Calculated properties

* monoclinic HfO2 (P21/c), interstitial C, net spin 1 μB at charge +3 and 0 μB at charge +2, in a metastable form at charge +2: DFT-HSE06 (remark: one charge is never the lowest (negative U); the host also self-traps holes; such energies were too low in their lab check) vertical emission energy for recombination of a valence band hole with the defect in charge state +2 0.51 eV, vertical absorption energy for exciting a valence band electron to the defect at charge +3 4.23 eV